DFT results

[r²SCAN + T-matrix and Boltzmann transport] 3C-SiC, Ba substitutional on Si, defect charge +2, spin moment 4 μB, concentration 1·10²⁰ cm⁻³, neglecting scattering by free electrons and holes (remark: this method missed its lab check on dopants that give free carriers; the defect's scattering is probably a little low; leaves out scattering by the defect's spin or reorientation): average phonon-defect relaxation rate 1/τ at 2 THz, force-constant change only = 0.73 ns⁻¹, average phonon-defect relaxation rate 1/τ at 3 THz, force-constant change only = 4.7 ns⁻¹, average phonon-defect relaxation rate 1/τ at 4 THz, force-constant change only = 24 ns⁻¹, average phonon-defect relaxation rate 1/τ at 6 THz, force-constant change only = 350 ns⁻¹, average phonon-defect relaxation rate 1/τ at 8 THz, force-constant change only = 150 ns⁻¹, average phonon-defect relaxation rate 1/τ at 12 THz, force-constant change only = 81 ns⁻¹